First-principles data

* non-crystalline Ga-Zn oxide of metal composition Ga:Zn = 2:1, O atom (bonded to 3 Ga; 3.33 Å from the defect) at interstitial H (charge +1; as a hydroxyl; nearest metals Zn at 2.3 Å, Ga at 2.4 Å, Zn at 2.8 Å, Ga at 3.0 Å and Ga at 3.1 Å): r²SCAN (remark: such values missed their lab check; a learned potential made the glass) C_Q(¹⁷O) 5.67 MHz, asymmetry parameter of the nuclear quadrupole interaction 0.49
* a-InGaZnO (In:Ga:Zn = 2:3:1), Zn atom (bonded to 4 O at 1.96 to 2.03 Å), defect-free, melt-quenched sample 3: HSE06 on r2SCAN geometries (remark: such values missed their lab check; a learned potential made the glass; the sign means little, as η is near 1) ⁶⁷Zn quadrupolar coupling constant C_Q -12.1 MHz
* third transition state in the aqueous cleavage of the B-O bond of B(OH)2-OSi(OH)3 (a cluster model of borosilicate glass) by HF, 1 further explicit water, etchant at 1 mol/L, associative path; at this point: 2 H transfers: ωB97M-V/SMD//B3LYP-D4 B(central)–O(leaving) Wiberg index 0.64, partial charge on the central B from IAO population analysis 0.95 e, IAO charge on the leaving O -0.85 e
* α-alumina in R-3c, carbon on the oxygen site next to carbon on the oxygen site (CO–CO), charge -1, spin 1/2, about C1 symmetry, nucleus: O with 4 Al at 1.83 to 2.10 Å, 3.56 Å from the atom with the most spin: DD-PBE0 on HSE06 geometries (remark: the sign means little, as η is near 1) ¹⁷O quadrupolar coupling constant CQ -1.96 MHz
* initially bare Rh(100), after adsorbing 20.9 Cl per nm², reaction HCl(g) → Cl(surface) + 1/2 H2(g), 1.15 nm² cell: r2SCAN+rVV10 (remark: this method missed its lab check; a rebuilt layer, which a real surface needn't reach; its electronic state is in doubt; r2SCAN+rVV10's magnetism here may be an artefact) mean energy change of the reaction on going from zero to this coverage -0.44 eV
* InAlP₂ in P-4m2, sulfur on the phosphorus site (SP): DD-RSH-CAM nearest-neighbour S–Al distance, charge state -1 2.24 Å, S off-site displacement, q = -1 0.69 Å
* gas-phase formation of VOCl₂I and AlClI₂ from VOCl₃ and AlI₃ via ligand exchange: collision-limit rate theory on ωB97M-V//ωB97X-D3(BJ) (remark: not checked against measurements; no saddle was found, and the real rate may be far lower) log10 of an upper bound on the high-pressure-limit rate coefficient in cm³ molecule⁻¹ s⁻¹ at 100 °C -9.7, log10 of an upper bound on the high-pressure-limit rate coefficient in cm³ molecule⁻¹ s⁻¹ at 200 °C -9.7, log10 of an upper bound on the high-pressure-limit rate coefficient in cm³ molecule⁻¹ s⁻¹ at 300 °C -9.6, log10 of an upper bound on the high-pressure-limit rate coefficient in cm³ molecule⁻¹ s⁻¹ at 400 °C -9.6
* Al(N(CH3)2)2Cl adsorbed on Al/Cu-terminated θ-CuAl2(101): detailed balance with unit sticking on r2SCAN+rVV10//rev-vdW-DF2 (remark: the same calculation in rev-vdW-DF2 missed its lab check on binding energies) log10 of the desorption rate constant in s⁻¹ at 200 °C -9.3, log10 of the desorption rate constant in s⁻¹ at 300 °C -4.3, log10 of the desorption rate constant in s⁻¹ at 400 °C -0.8